wurtzite AlN [P63mc], Ti on Al's site next to Zr on Al's site, charge +1, spin 1/2, about Cs symmetry, nucleus: Al with 4 N at 1.88 to 1.93 Å, 3.0 Å from the atom with the most spin by hybrid DFT (HSE06) -> e²qQ/h of ²⁷Al 4.43 MHz, nuclear quadrupole coupling asymmetry η 0.63, spin-up minus spin-down electron count in the atom's Voronoi cell 0.008 electrons, l = 0 projected spin population in the atom's PAW sphere 0.002 electrons, PAW-sphere p spin population of the atom 0.001 electrons, d contribution to the site's PAW-sphere spin magnetisation 0.002 electrons
corundum (Al2O3), N_O–Zn_Al center, charge +1, spin 1/2, about C1 symmetry, nucleus: Al with 6 O at 1.83 to 1.99 Å, 2.87 Å from the atom with the most spin by r2SCAN on HSE06 geometries (remark: this charge is never the stable one) -> e²qQ/h of ²⁷Al 4.88 MHz, spin-up minus spin-down electron count in the atom's Voronoi cell 0.007 electrons